r²SCAN+rVV10//rev-vdW-DF2 gives the reaction Rh(EtCp)* → Rh(cyclo[C(CHCH3)CHCHCHCH])* + H* on Rh(111) precovered with 4.0 N per nm² (A = 1.01 nm²) (remark: the same calculation in rev-vdW-DF2 missed its lab check on clean surfaces' barriers; the slab's lower magnetic state isn't used) an activation barrier relative to the adsorbed reactant of 0.99 eV and a reverse barrier referenced to the products adsorbed separately of 0.69 eV.
RPBE//rev-vdW-DF2 predicts that the reaction cyclo[CH(O)CHCH2CH2CHCH]* → cyclo[CH(O)CHCH2CHCHCH]* + H* on Ir(211) has an activation barrier relative to the adsorbed reactant of 0.50 eV.
optB88-vdW//rev-vdW-DF2 gives the reaction SiF3* → SiF2* + F* on Ni-terminated δ-Ni2Si(100) (axes b < a < c) (remark: the same calculation in rev-vdW-DF2 missed its lab check) an activation barrier relative to the adsorbed reactant of 0.95 eV.
rev-vdW-DF2 gives the dissociation of adsorbed CH3NHCH into adsorbed CH3NHC and H on Mo(110) (remark: this method missed its lab check) an activation barrier relative to the adsorbed reactant of 0.34 eV.
optB88-vdW//rev-vdW-DF2 predicts that the reaction CNH2* → CNH* + H* on Al/Co-terminated CoAl(110) (remark: the same calculation in rev-vdW-DF2 missed its lab check) has an activation barrier relative to the adsorbed reactant of 1.47 eV.
rev-vdW-DF2 gives the dissociation of adsorbed WHBr into adsorbed WH and Br on W(110) (remark: this method missed its lab check) an activation barrier relative to the adsorbed reactant of 0.43 eV.
r²SCAN+rVV10//rev-vdW-DF2 gives the reaction Si2H6* → SiH3SiH2* + H* on Si-terminated tetragonal MoSi2(112) precovered with 4.0 N(CH3)2 per nm² (A = 1.24 nm²) (remark: the same calculation in rev-vdW-DF2 missed its lab check on clean surfaces' barriers; the barrier may be too high, as the path starts above the reactants' lowest state; the saddle is mainly another motion than the bond's breaking) an activation barrier relative to the adsorbed reactant of 0.99 eV, a reverse barrier referenced to the products adsorbed separately of 1.47 eV and a transition-state energy relative to the gas-phase reactant of 0.63 eV.
rev-vdW-DF2 gives CH2N* → HCN* + H* on the Al-terminated RuAl(100) surface (remark: this method missed its lab check) an activation barrier relative to the adsorbed reactant of 1.71 eV.
RPBE//rev-vdW-DF2 gives the dissociation of adsorbed SiFCH3 into adsorbed SiCH3 and F on Ru(0001) an activation barrier relative to the adsorbed reactant of 0.88 eV.
r²SCAN+rVV10//rev-vdW-DF2 gives the ligand dissociation step Al(L)Cl* → AlCl* + L* (L = N,N'-dimethylacetamidinate) on the Al/Sc-terminated Al3Sc(111) slab (Me-amd: N,N'-dimethylacetamidinate) (remark: the same calculation in rev-vdW-DF2 missed its lab check) an activation barrier relative to the adsorbed reactant of 0.40 eV.
optB88-vdW//rev-vdW-DF2 predicts that the elementary step SiH2I2* → SiHI2* + H* on the Si-terminated (111) surface of CoSi2 at a preadsorbed Si coverage of 16.1 nm⁻² (A = 1.12 nm²) (remark: the same calculation in rev-vdW-DF2 missed its lab check on clean surfaces' barriers) has an activation barrier relative to the adsorbed reactant of 0.58 eV, a reverse barrier referenced to the products adsorbed separately of 1.43 eV and a transition-state energy relative to the gas-phase reactant of -0.04 eV.
optB88-vdW//rev-vdW-DF2 gives bond scission in Mo(NH2)(HF)F5* to give Mo(NH2)F5* and HF* on a β-Mo2N(001) slab terminated by Mo and N atoms (remark: the same calculation in rev-vdW-DF2 missed its lab check) an activation barrier relative to the adsorbed reactant of 0.14 eV.
rev-vdW-DF2 gives the splitting of molecularly adsorbed P2 into 2 P adatoms on the Si-terminated (112) facet of tetragonal-phase WSi2 (remark: this method missed its lab check; the surface itself rearranges) an activation barrier relative to the adsorbed reactant of 0.34 eV.
rev-vdW-DF2 predicts that the reaction Ti(C6H6)2* → Ti(cyclo[CCHCHCHCHCH])(C6H6)* + H* on Al-terminated γ-TiAl(110) (remark: this method missed its lab check; the barrier may be too low, as DFT didn't follow the whole path) has an activation barrier relative to the adsorbed reactant of 0.73 eV and a transition-state energy relative to the gas-phase reactant of 0.00 eV.
RPBE//rev-vdW-DF2 gives the reaction Ir(acac)* → Ir(CH3C(O)CHC(CH2)O)* + H* on Al/Ir-terminated IrAl(110) (acac: acetylacetonate) an activation barrier relative to the adsorbed reactant of 0.59 eV.
rev-vdW-DF2 gives the reaction Ti(CH2)* → Ti* + CH2* on Si-terminated C49-TiSi2(021) (axes a < c < b) (remark: this method missed its lab check; the saddle has no imaginary mode on a rigid slab; an earlier saddle may be higher) an activation barrier relative to the adsorbed reactant of 0.30 eV.